Formula, Space group, Case, Theory, Static relative permittivity supplied to AMSET, Effective polar optical phonon energy [meV]
AuIn₅Te₈, P4̄2m, "temperature: 600, bands: hse06, carriers: holes, doping: 19", phonons at Γ and the response to a field (r2SCAN+rVV10), 13.9, 15
ZnGaSbTe, Pmc2₁, "temperature: 600, bands: hse06, carriers: electrons, doping: 19", phonons at Γ and the response to a field (r2SCAN), 13.6, 23
2H-tungsten telluride, -, "temperature: 900, bands: hse06, carriers: electrons, doping: 19", phonons at Γ and the response to a field (r2SCAN+rVV10), 15.1, 27
Ag₂MgGeTe₄, I4̄, "temperature: 900, bands: hse06, carriers: holes, doping: 19", phonons at Γ and the response to a field (r2SCAN), 11.8, 21
Cu₉Sc₅Se₁₂, Cm, "temperature: 300, bands: hse06, carriers: electrons, doping: 19", phonons at Γ and the response to a field (r2SCAN+rVV10), 20.9, 30
CsNa3Ga4Sb16, Pm, "temperature: 600, bands: hse06, carriers: electrons, doping: 19", phonons at Γ and the response to a field (r2SCAN+rVV10), 17.9, 12
AgCu₃O₂, Cmce, "temperature: 600, bands: hse06, carriers: holes, doping: 19", phonons at Γ and the response to a field (r2SCAN+U), 8.1, 21
Au₂S (aurous sulfide), Pn3̄m, "temperature: 600, bands: hse06, carriers: holes, doping: 19", phonons at Γ and the response to a field (r2SCAN+rVV10), 7.0, 12